Mn + I system (two neutral atoms in free space), most stable electronic state found, E = 0 for the dissociated atoms
functional: scalar-relativistic MP2
remark: not checked against measurements
interaction energy (2.2 Å apart): -1.486 eV

O + Ca system (two neutral atoms in free space), most stable electronic state found, E = 0 for the dissociated atoms
functional: scalar-relativistic LDA
remark: not checked against measurements
interaction energy (1.4 Å apart): -2.802 eV
interaction energy (1.5 Å apart): -4.616 eV

I + Ba system (two neutral atoms in free space), most stable electronic state found, E = 0 for the dissociated atoms
functional: scalar-relativistic MP2
remark: not checked against measurements; less sure, as one determinant describes the pair poorly
interaction energy (0.8 Å apart): 818.1 eV

Xe + Pb system (two neutral atoms in free space), most stable electronic state found, E = 0 for the dissociated atoms
functional: scalar-relativistic LDA
remark: not checked against measurements
interaction energy (0.4 Å apart): 9308.8 eV
interaction energy (0.45 Å apart): 6549.3 eV
interaction energy (0.5 Å apart): 4769.0 eV
interaction energy (0.6 Å apart): 2674.6 eV
interaction energy (0.7 Å apart): 1561.7 eV
interaction energy (0.8 Å apart): 959.3 eV

an isolated pair of neutral Si and As atoms, lowest electronic state found, relative to the separate atoms
functional: scalar-relativistic Hartree-Fock
remark: not checked against measurements
interaction energy (0.5 Å apart): 934.3 eV
interaction energy (0.6 Å apart): 535.9 eV
interaction energy (0.7 Å apart): 306.7 eV
interaction energy (0.8 Å apart): 184.5 eV
interaction energy (0.9 Å apart): 117.1 eV
interaction energy (1 Å apart): 77.40 eV

He + B system (two neutral atoms in free space), most stable electronic state found, E = 0 for the dissociated atoms
functional: scalar-relativistic ωB97M-V
remark: not checked against measurements
interaction energy (2 Å apart): 0.240 eV
interaction energy (2.2 Å apart): 0.121 eV
interaction energy (2.4 Å apart): 0.056 eV
interaction energy (2.6 Å apart): 0.023 eV

Cu + Ir system (two neutral atoms in free space), most stable electronic state found, E = 0 for the dissociated atoms
functional: scalar-relativistic Hartree-Fock
remark: not checked against measurements; lacks spin-orbit coupling, which matters here
interaction energy (1 Å apart): 159.0 eV
interaction energy (1.1 Å apart): 99.29 eV
interaction energy (1.2 Å apart): 62.85 eV
interaction energy (1.3 Å apart): 40.52 eV
interaction energy (1.4 Å apart): 26.62 eV
interaction energy (1.5 Å apart): 17.81 eV

an isolated pair of neutral Cl and Te atoms, lowest electronic state found, relative to the separate atoms
functional: scalar-relativistic CCSD(T)
remark: not checked against measurements
interaction energy (0.9 Å apart): 231.2 eV
interaction energy (1 Å apart): 155.5 eV
interaction energy (1.1 Å apart): 106.0 eV
interaction energy (1.2 Å apart): 71.68 eV
interaction energy (1.3 Å apart): 47.47 eV
interaction energy (1.4 Å apart): 30.51 eV

S + Mn system (two neutral atoms in free space), most stable electronic state found, E = 0 for the dissociated atoms
functional: scalar-relativistic PBE0
remark: not checked against measurements
interaction energy (1.8 Å apart): -2.344 eV

He + Y system (two neutral atoms in free space), most stable electronic state found, E = 0 for the dissociated atoms
functional: scalar-relativistic Hartree-Fock
remark: not checked against measurements
interaction energy (0.7 Å apart): 78.68 eV
interaction energy (0.8 Å apart): 51.68 eV
interaction energy (0.9 Å apart): 35.15 eV
interaction energy (1 Å apart): 24.31 eV
interaction energy (1.1 Å apart): 16.85 eV
interaction energy (1.2 Å apart): 11.62 eV

Co + Rh system (two neutral atoms in free space), most stable electronic state found, E = 0 for the dissociated atoms
functional: scalar-relativistic PBE0
remark: not checked against measurements
interaction energy (0.7 Å apart): 547.1 eV
interaction energy (0.8 Å apart): 309.9 eV
interaction energy (0.9 Å apart): 182.4 eV
interaction energy (1 Å apart): 109.5 eV
interaction energy (1.1 Å apart): 66.07 eV
interaction energy (1.2 Å apart): 39.63 eV

an isolated pair of neutral Cr and Ag atoms, lowest electronic state found, relative to the separate atoms
functional: scalar-relativistic ωB97M-V
remark: not checked against measurements
interaction energy (0.25 Å apart): 11460.4 eV
interaction energy (0.3 Å apart): 7393.5 eV
interaction energy (0.35 Å apart): 4969.0 eV
interaction energy (0.4 Å apart): 3466.7 eV
interaction energy (0.45 Å apart): 2491.0 eV
interaction energy (0.5 Å apart): 1840.2 eV

an isolated pair of neutral He and Cu atoms, lowest electronic state found, relative to the separate atoms
functional: scalar-relativistic MP2
remark: not checked against measurements
interaction energy (2 Å apart): 0.356 eV
interaction energy (2.2 Å apart): 0.236 eV
interaction energy (2.4 Å apart): 0.149 eV
interaction energy (2.6 Å apart): 0.091 eV
interaction energy (2.8 Å apart): 0.052 eV

Zn + W system (two neutral atoms in free space), most stable electronic state found, E = 0 for the dissociated atoms
functional: scalar-relativistic ωB97M-V
remark: not checked against measurements
interaction energy (0.8 Å apart): 436.0 eV
interaction energy (0.9 Å apart): 261.1 eV

Sn + La system (two neutral atoms in free space), most stable electronic state found, E = 0 for the dissociated atoms
functional: scalar-relativistic LDA
remark: not checked against measurements
interaction energy (0.8 Å apart): 748.0 eV
interaction energy (0.9 Å apart): 472.3 eV
interaction energy (1 Å apart): 301.9 eV
interaction energy (1.1 Å apart): 197.8 eV
interaction energy (1.2 Å apart): 133.3 eV
interaction energy (1.3 Å apart): 91.57 eV

Na + Te system (two neutral atoms in free space), most stable electronic state found, E = 0 for the dissociated atoms
functional: scalar-relativistic Hartree-Fock
remark: not checked against measurements
interaction energy (0.7 Å apart): 401.4 eV
interaction energy (0.8 Å apart): 256.0 eV
interaction energy (0.9 Å apart): 159.9 eV
interaction energy (1 Å apart): 100.8 eV
interaction energy (1.1 Å apart): 65.10 eV
interaction energy (1.2 Å apart): 43.34 eV